| Crystal | Method | Electron barrier from the first layer into the second [eV] | Hole barrier from the first layer into the second [eV] | Calculated first layer's gap [eV] | Calculated second layer's gap [eV] |
|---|---|---|---|---|---|
| In0.3125Ga0.6875P/Al0.5Ga0.5As on GaAs(001) | HSE06+SOC | 0.127 | -0.131 | 1.960 | 1.956 |
| interface of Hg0.5Mg0.5Se with Hg0.0625Cd0.9375Se grown on Hg0.5Mg0.5Se(110) | HSE06+SOC | 0.004 | -0.154 | 1.399 | 1.248 |